[r²SCAN ΔSCF on HSE06 geometries] SiO₂ on silicon(001) strained 1.5% in biaxial tension, Si atom (bonded to 1 O at 1.66 Å and 3 Si at 2.34 to 2.39 Å; 2.4 Å from the defect's centre; 3.5 Å into the Si from the interface) at a Si vacancy (charge +2; 2.1 Å into the Si from the interface) in a stack (remark: atoms' shifts narrowly missed their lab check; one small model of the interface; atoms move off their sites; the frozen core made Si's shifts 12% too large in test molecules): core-level Si 2p binding-energy shift (relative to the mean line inside the Si without the defect) = 1.55 eV